First-principles data

According to r2SCAN+U, MgFeF6 [P-1] has a mean force-constant self-term for Mg of 166 N/m, a mean force-constant self-term for Fe of 537 N/m and a mean force-constant self-term for F of 129 N/m.
At the r²SCAN level, Ca5MgS6 [No. 12] shows a mean force-constant self-term for Ca of 95 N/m, a mean force-constant self-term for Mg of 47 N/m and a mean force-constant self-term for S of 95 N/m.